CaLa5S8 (I-4), neutral calcium antisite on the lanthanum site (CaLa) (site 1 of 2), 28 atoms per supercell by optPBE-vdW -> density of electronic states g(E) within roughly 0.4 eV on either side of the Fermi level 0.616 states/eV per atom